compound & symmetry & functional & QP weight at the VBM & Z factor at the conduction band edge \\
\hline
AgCd2AlO4 & I-42m & GW (G0W0 from HSE06) & 0.78 & 0.84 \\
stannite Ag2CdSnSe4 & - & GW (G0W0 from HSE06) & 0.75 & 0.78 \\
SrLaMgNbO6 & I-4, #82 & GW (G0W0 from r2SCAN) & 0.76 & 0.80 \\
TlVO3 & Pbcm, #57 & GW (G0W0 from r2SCAN) & 0.75 & 0.73 \\
orthorhombic Ag2SO4 & - & GW (G0W0 from r2SCAN) & 0.79 & 0.84 \\
TlCuZrSe3 & Cmcm, #63 & GW (G0W0 from r2SCAN) & 0.72 & 0.74 \\
ThNF & R-3m, #166 & GW (G0W0 from r2SCAN) & 0.78 & 0.81 \\
ZnO & R3m, #160 & GW (G0W0 from r2SCAN) & 0.75 & 0.82 \\